Simulation summary

polar orthorhombic (Pca21) HfO2 with Ce on 6.25% of the cation sites, (001) film at -2% biaxial strain, one quasi-random Hf30Ce2O64 cell, single domain, axis 1 the long one and 3 along the polarization as counted from fluorite | DFT-PBEsol (remark: not checked against measurements) | elastic constant C11 441 GPa | elastic constant C22 400 GPa | elastic constant C33 415 GPa | elastic constant C23 153 GPa | elastic constant C13 146 GPa | elastic constant C12 197 GPa
amorphous-phase Si4O5N2, one Ne atom, at one cell's bottleneck, in a ring of 7 Si, 2 N and 5 O atoms, centred 2.11 Å from the nearest atom of the undisturbed glass, closest contact Ne to N 2.31 Å | r²SCAN+rVV10 (remark: a learned potential made the glass; the barrier is only a lower bound for its path; the top is approximate, as no saddle converged) | hop distance over the barrier 4.6 Å | largest shift in position of a glass atom from before to after the hop 0.5 Å | migration energy Em for that individual jump from its shallower side, computed with coarser settings 0.01 eV | Em of that single hop from its lower-energy site (coarser settings) 1.11 eV